an interfacial O vacancy in the SiO2/Si(001) model 3 (0.1 Å into the amorphous SiO2 from interface 1, total charge +1, reaction: Si-H-Si → Si-Si + H on a nearby anion) was studied in HISS + transition-state theory with a kT/h prefactor (remark: one path at one site in one model; more than one step, with one saddle converged; not checked against measurements), where its common logarithm of the forward rate coefficient in s⁻¹, with zero-point correction, at 125 °C equals -12.3, its common logarithm of the forward rate coefficient in s⁻¹, with zero-point correction, at 400 °C equals -1.8, its base-10 logarithm of the reverse rate constant (s⁻¹) including zero-point energy at 125 °C equals -1.4 and its base-10 logarithm of the reverse rate constant (s⁻¹) including zero-point energy at 400 °C equals 4.7.